DFT results

| formula | symmetry | system | theory | remark | result |
|---|---|---|---|---|---|
| corundum (Al2O3) | - | substitutional Cl impurity at the O site neighboring a substitutional Cl impurity at the O site (Cl_O–Cl_O), charge +1, spin 1/2, about C1 symmetry, nucleus: O with 4 Al at 1.84 to 1.97 Å, 2.63 Å from the atom with the most spin | HSE06 hybrid DFT | this charge is never the stable one | isotropic ¹⁷O hyperfine constant A_iso -122 MHz; anisotropic ¹⁷O hyperfine coupling constant b (A∥ = a + 2b) -11.5 MHz; electric quadrupole interaction constant eQV_zz/h of O-17 2.05 MHz; η 0.47; ∫(ρ↑ − ρ↓) dV over the atom's Voronoi cell 0.095 electrons; l = 0 projected spin population in the atom's PAW sphere 0.013 electrons |
| monoclinic HfO2 | P2_1/c, #14 | substitutional S impurity at the O site neighboring a substitutional Sr impurity at the Hf site (S_O–Sr_Hf), charge +1, spin 1/2, on the O site with 3 Hf at a mean 2.08 Å, about C1 symmetry, nucleus: O with 1 S at 2.03 Å and 3 Hf at 2.15 to 2.21 Å, 2.03 Å from the atom with the most spin | HSE06 hybrid DFT | this charge is never the stable one | isotropic ¹⁷O hyperfine constant A_iso -52.0 MHz; anisotropic ¹⁷O hyperfine coupling constant b (A∥ = a + 2b) -36.7 MHz; electric quadrupole interaction constant eQV_zz/h of O-17 -4.55 MHz; η 0.26; ∫(ρ↑ − ρ↓) dV over the atom's Voronoi cell 0.219 electrons; l = 0 projected spin population in the atom's PAW sphere 0.007 electrons |
| monoclinic ZrO2 | P21/c | F on O's site next to Si on Zr's site, charge 0, spin 1/2, on the O site with 4 Zr at a mean 2.21 Å, about C1 symmetry, nucleus: O with 1 Si at 1.66 Å and 2 Zr at 2.13 to 2.22 Å, 1.66 Å from the atom with the most spin | r2SCAN on HSE06 geometries | this charge is never the stable one; in a test radical the isotropic part was over 25% off the all-electron value | isotropic ¹⁷O hyperfine constant A_iso -63.0 MHz; anisotropic ¹⁷O hyperfine coupling constant b (A∥ = a + 2b) -8.50 MHz |
| low quartz (SiO2) | - | substitutional Mg impurity at the Si site neighboring a substitutional S impurity at the O site (Mg_Si–S_O), charge -1, spin 1/2, about C1 symmetry, nucleus: O with 2 Si at 1.61 Å, 3.04 Å from the atom with the most spin | PBEsol on HSE06 geometries | - | isotropic ¹⁷O hyperfine constant A_iso -3.08 MHz; anisotropic ¹⁷O hyperfine coupling constant b (A∥ = a + 2b) -4.66 MHz; electric quadrupole interaction constant eQV_zz/h of O-17 -5.04 MHz; ∫(ρ↑ − ρ↓) dV over the atom's Voronoi cell 0.028 electrons |
| ordered Hf0.5Zr0.5O2 | Pc, #7 | substitutional F impurity at the O site neighboring a substitutional Sc impurity at the Hf site (F_O–Sc_Hf), polar orthorhombic phase, Hf and Zr in alternate (001) planes, charge +1, spin 1/2, on the O site with 2 Hf and 1 Zr at a mean 2.11 Å, about C1 symmetry, nucleus: O with 2 Zr at 2.06 to 2.15 Å and 1 Hf at 2.13 Å, 2.68 Å from the atom with the most spin | HSE06 hybrid DFT | a lower, rearranged state exists | isotropic ¹⁷O hyperfine constant A_iso -5.49 MHz; anisotropic ¹⁷O hyperfine coupling constant b (A∥ = a + 2b) -6.56 MHz; electric quadrupole interaction constant eQV_zz/h of O-17 0.93 MHz; η 0.84; ∫(ρ↑ − ρ↓) dV over the atom's Voronoi cell 0.036 electrons; l = 0 projected spin population in the atom's PAW sphere 0.001 electrons |
| hafnon (HfSiO4) | - | Si on the Hf site neighboring H in an interstitial position (Si_Hf–H_i), charge +2, spin 1/2, about C1 symmetry, nucleus: O with 1 Si at 1.61 Å and 2 Hf at 2.11 to 2.26 Å, 2.61 Å from the atom with the most spin | DD-PBE0 on HSE06 geometries | - | isotropic ¹⁷O hyperfine constant A_iso -2.74 MHz; anisotropic ¹⁷O hyperfine coupling constant b (A∥ = a + 2b) -7.46 MHz; electric quadrupole interaction constant eQV_zz/h of O-17 -2.32 MHz; ∫(ρ↑ − ρ↓) dV over the atom's Voronoi cell 0.040 electrons |
| zircon-type ZrSiO4 | - | substitutional N impurity at the O site neighboring the O vacancy (N_O–V_O), charge 0, spin 1/2, about Cs symmetry, nucleus: O with 1 Si at 1.63 Å and 2 Zr at 2.16 to 2.24 Å, 3.54 Å from the atom with the most spin, mean of 2 alike | PBEsol on HSE06 geometries | this charge is never the stable one | isotropic ¹⁷O hyperfine constant A_iso -4.70 MHz; anisotropic ¹⁷O hyperfine coupling constant b (A∥ = a + 2b) -2.43 MHz; electric quadrupole interaction constant eQV_zz/h of O-17 -2.29 MHz; ∫(ρ↑ − ρ↓) dV over the atom's Voronoi cell 0.030 electrons |
| β-Ga2O3 | C2/m, #12 | substitutional N impurity at the O site neighboring a substitutional Sn impurity at the Ga site (N_O–Sn_Ga), charge +1, spin 1/2, on the Ga site with 6 O at a mean 2.00 Å and the O site with 3 Ga at a mean 1.87 Å, about Cs symmetry, nucleus: O with 3 Ga at 1.85 to 1.98 Å, 2.66 Å from the atom with the most spin | r2SCAN on HSE06 geometries | in a test radical the isotropic part was over 25% off the all-electron value | isotropic ¹⁷O hyperfine constant A_iso -26.7 MHz; anisotropic ¹⁷O hyperfine coupling constant b (A∥ = a + 2b) -12.3 MHz |